Calculated properties

Task: estimate the r2SCAN meta-GGA result for the chlorine-on-oxygen substitutional defect in InGaZnO₄ (amorphous) (charge -1, as a chloride ion, with two electrons trapped near it, with Cl bonded to Zn at 2.49 Å, In at 2.76 Å, In at 2.99 Å) (remark: a learned potential made the glass; the ion has left its site, so it's more like an interstitial near a neutral vacancy; in a larger cell the conduction band may take its electrons).
Answer: highest harmonic wavenumber of the defect with the host atoms frozen 226 1/cm and atoms-in-molecules (AIM) charge on that chlorine atom -0.72 e

Q: What does r2SCAN with a full core hole give for an O atom (neighbours Zn at 1.95 Å (which has 4 O), Zn at 1.95 Å (4 O), In at 2.12 Å (5 O), Zn at 2.14 Å (5 O)) in amorphous In-Ga-Zn oxide (In:Ga:Zn = 5:1:6) (defect-free, quenched sample 4, 1 eV broadening, energy scale calibrated to ZnO's measured peak) (remark: not checked against measurements; a learned potential made the glass)?
A: The σ_peak (O K-edge absorption, 1st of 2 peaks) is 1.00 Mb and the O K-edge XANES peak height (absolute cross section, 2nd of 2 peaks) is 0.60 Mb.

Task: estimate the GGA-PBEsol result for wurtzite AlN with Sb on 33.3% of the cation sites (stress-free, one quasi-random Al32Sb16N48 cell) (remark: not checked against measurements).
Answer: cell parameter a 3.276 Å and cell length c 5.338 Å

Task: estimate the scalar-relativistic r2SCAN result for a single gas-phase pair of neutral La atoms (lowest unrestricted SCF solution located) (remark: spin-contaminated, so the true ground state's may differ).
Answer: number of spin-up minus spin-down electrons with the atoms 1.3 Å apart 2, number of spin-up minus spin-down electrons with the atoms 2.2 Å apart 0.00 and number of spin-up minus spin-down electrons with the atoms 2.4 Å apart 0.00

Q: What does r2SCAN meta-GGA give for an O atom (bonded to 3 Ga; to 1 In and 3 Ga without the defect; 3.71 Å from the defect) at an O vacancy (charge +2; the missing O was bonded to 1 In and 2 Ga; nearest metals In at 1.9 Å, Ga at 2.0 Å, Ga at 2.1 Å, In at 3.3 Å and In at 3.4 Å) in amorphous In-Ga oxide (In:Ga = 1:2) (remark: such values missed their lab check; a learned potential made the glass; includes a lasting rearrangement of the glass)?
A: The ¹⁷O C_Q is 6.53 MHz and the electric-field-gradient (EFG) asymmetry η is 0.45.

Q: What does ωB97M-V//ωB97X-D3(BJ) give for the formation of the MoBr₂⁺/O⁻ ion pair in electron collisions with free MoOBr₂ molecules (remark: not checked against measurements)?
A: The thermochemical threshold E_th(0 K) is 13.57 eV.

Task: estimate the r2SCAN on r2SCAN+rVV10 geometries result for adsorbed atomic N on clean TiN(100) (at a coverage of 0.86/nm²) (remark: a bond of the surface opens).
Answer: adsorbate-modified work function 3.03 eV

Q: What does r2SCAN meta-GGA give for a-In-Sn-O (In:Sn = 9:1) containing an H_i defect (hydroxyl on Sn and In (O–metal distances 2.09 and 2.47 Å in that order), charge +1, closest O to H outside the hydroxyl at 2.53 Å) (remark: a learned potential made the glass; this method's wavenumbers just missed their lab check)?
A: The O-H stretching vibration wavenumber without anharmonic correction is 3658 1/cm, the r(O–H) is 0.972 Å and the net Bader charge of H is 0.59 e.

Q: What does PBEsol on r2SCAN geometries give for Ru substituted at the W position in non-crystalline Ru₄₆W₂₈N₂₆ (site-averaged) (remark: not checked against measurements; a learned potential made the glass; some hops end in hardly any well; only 2 sites gave a value; sites were chosen for an easy hop of the host's atom)?
A: The jump barrier into an adjacent tungsten vacancy is 1.27 eV and the vacancy-assisted diffusion activation energy measured from the W self-diffusion value (difference of migration barriers, less the binding to the vacancy) is -0.12 eV.

Task: estimate the HSE06 ΔSCF on r2SCAN geometries result for C(O) in tetragonal rutile SnO₂ (charge +2, atom: O with 1 C at 1.28 Å and 2 Sn at 2.14 to 2.43 Å, 1.3 Å from the defect) (remark: such values missed their lab check).
Answer: O 1s BE shift vs. pristine crystal 2.91 eV

Q: What does r2SCAN meta-GGA give for an O atom (bonded to 2 Hf at 2.10 to 2.14 Å and 2 W at 2.17 Å; 1.5 Å into the orthorhombic Hf0.5Zr0.5O2 from the electrode's outer plane that the polarization points towards) in a stack of o-phase Hf₀.₅Zr₀.₅O₂ with W(001) top and bottom electrodes (remark: one small model of the interface)?
A: The oxygen net charge from Bader partitioning of the ground-state density is -1.33 e and the increase in electron population on the core-hole atom from states within about 1 eV of the Fermi energy is -0.02.

Q: What does ωB97X-D3(BJ) give for the ligand-exchange pathway from WF₆ + BH₃ to WHF₅ + BH₂F in the gas phase?
A: The d(W–H) of the new bond in the first product is 1.71 Å, the Mayer bond order between the newly bonded W and H atoms in the first product is 0.95, the W Hirshfeld charge (first product) is 0.91 e, the r_B–F (new bond in product 2) is 1.32 Å, the B-F Mayer BO (bond formed, product 2) is 1.21 and the Hirshfeld charge at the B center of the second product is 0.26 e.

Q: What does rev-vdW-DF2//r2SCAN+rVV10 give for SnMe4 adsorbed on hydroxylated α-Al2O3(0001), with 15.3 bridging OH per nm² (associative (non-dissociative) adsorption at 0.73 nm⁻²) (remark: not checked against measurements)?
A: The electronic adsorption energy ΔE_ads, exothermic negative is -0.45 eV.

Task: estimate the GGA-PBEsol result for Si-doped, O-deficient polar orthorhombic Pca2_1 Hf₀.₅Zr₀.₅O₂ with Si on 6.25% of cation sites and uncompensated vacancies on 3.12% of O sites (no applied stress, random alloy modelled by one Hf₁₅Zr₁₅Si₂O₆₂ SQS, single-domain, axis convention: 1 the longest axis, 3 parallel to P on the fluorite-referenced branch) (remark: not checked against measurements; the polar phase is strongly distorted).
Answer: elastic tensor component C44 71 GPa, elastic tensor component C55 35 GPa and elastic tensor component C66 85 GPa

Q: What does ωB97M-V/SMD//B3LYP-D4 with no outer waters give for the aqueous species TaOF(OH)₄²⁻ (singlet state, octahedral geometry)?
A: The HOMO eigenvalue is -9.704 eV, the LUMO energy (may be a diffuse state) is 0.931 eV, the continuum solvation free energy ΔG_solv is -923.0 kJ/mol and the dipole moment relative to the centre of mass is 7.58 D.

Q: What does rev-vdW-DF2 give for Ru(cyclo[C(C(CH3)2)CHCHC(CH3)CHCH])(chd) adsorbed on Ru(10-11) (chd: 1,3-cyclohexadiene) (remark: this method missed its lab check)?
A: The formation energy with Ru(s), CH₄(g) and H₂(g) as reference states is 11.48 eV.

Q: What does LC-ωPBE-D3(BJ)/SMD//B3LYP-D4 with no outer waters give for the aqueous conversion of [In(C2HO4)(H2O)6]²⁺ (pentagonal bipyramidal, singlet, ligand bound by 1 carboxyl O, protonated at carboxyl O) to [In(C2HO4)(H2O)5]²⁺ (octahedral, singlet, ligand bound by 1 carboxyl O, protonated at carboxyl O) (balanced by liquid water; ligand, in any protonation state: oxalate) (remark: not checked against measurements)?
A: The ΔG° at 25 °C is -26.6 kJ/mol.

Q: What does PBEsol (partly with r2SCAN force constants) + T-matrix and Boltzmann transport give for N(P) in InP (electrically neutral) (remark: the same calculation in r2SCAN missed its lab check)?
A: The k_L (300 K, defect conc. 1e17 cm⁻³) is 51.1 W/mK, the 300 K lattice thermal conductivity at a defect density of 1E18 cm-3 is 50.7 W/mK, the k_L (300 K, defect conc. 1e19 cm⁻³) is 47.6 W/mK, the phonon thermal conductivity at 300 K and a defect density of 1 × 10²⁰ cm⁻³ is 33.5 W/mK and the k_L (300 K, defect conc. 1e21 cm⁻³) is 17.0 W/mK.

Q: What does ωB97M-V//r2SCAN+rVV10 with a CCSD(T) cluster correction give for the reaction SiHCl(g) → SiHCl* (addition to dangling bonds; one Si atom bonds to the bare site) at a bare C atom on otherwise H-saturated 4H-SiC(0001̄) (with an H-terminated C neighbour, 0.98 nm² supercell) (remark: not checked against measurements)?
A: The E(product) − E(separated reactants) is -3.09 eV.

Task: estimate the ωB97X-D3(BJ) result for the reaction of RhCl(PF₃)₂ with Si₂H₆ to form Rh(SiH₃)(PF₃)₂ and SiH₃Cl in the gas phase.
Answer: molar entropy of the transition structure for elementary step 1 of 2 on the singlet PES relative to the separated reactants (298 K, 1 bar) -181.9 J/(mol K) and zero-point energy contribution to the transition-state enthalpy relative to the separated reactants (singlet pathway, step 1 of 2) 4.4 kJ/mol

Q: What does r2SCAN+rVV10 give for Lu-doped layered hexagonal AlN (16.7% of cation sites, layers held flat) (epitaxial constraint: wurtzite-phase (0001), biaxial strain -2%, single quasirandom configuration, Al₄₀Lu₈N₄₈)?
A: The cell volume per cation is 20.17 Å3, the lattice constant ratio (c/a) is 1.500 and the mean in-plane stress (tensile positive) is -40.9 GPa.

Q: What does HSE06 on r2SCAN geometries give for an O atom (bonded to 2 Ga and 2 Zn at 1.89 to 2.24 Å) in amorphous InGaZnO_x (In/Ga/Zn molar ratio 1/3/6) (pristine structure from quench run 1) (remark: such values missed their lab check; a learned potential made the glass)?
A: The ¹⁷O C_Q is -2.20 MHz.

Q: What does scalar-relativistic r2SCAN give for a neutral Ar atom interacting with a neutral Rb atom in vacuum (b = 0 trajectory on the lowest electronic state found, as a function of relative translational energy) (remark: not checked against measurements)?
A: The minimum internuclear distance at a collision energy of 1 eV is 2.503 Å, the minimum internuclear distance at a collision energy of 3 eV is 2.184 Å, the minimum internuclear distance at a collision energy of 10 eV is 1.820 Å, the minimum internuclear distance at a collision energy of 30 eV is 1.468 Å, the minimum internuclear distance at a collision energy of 100 eV is 1.090 Å and the minimum internuclear distance at a collision energy of 300 eV is 0.804 Å.

Task: estimate the HSE06 + transition-state theory with r2SCAN prefactors result for an O vacancy in amorphous In-Ga-Zn oxide (In:Ga:Zn = 4:2:3) (168-atom sample no. 1) (remark: a learned potential made the glass; not checked against measurements).
Answer: activation energy for defect diffusion (charge +2, 100–400 °C) 1.59 eV and log10 of the pre-exponential factor of the diffusion coefficient in cm²/s, q = +2, from 100 to 400 °C 0.0